Calculated properties

[r2SCAN+rVV10 shifted to the HSE06 gap] rhombohedral sodium indium actinium bromide (NaIn2AcBr6) (space group R3): onset of direct absorption at 1 per μm = 4.21 eV, computed onset above band gap = 0.06 eV, onset of direct absorption at 10 per μm = 4.30 eV, direct absorption at 589 nm = 0.00 per μm, efficiency of an ideal solar cell 0.5 μm thick by direct absorption = 0.0 %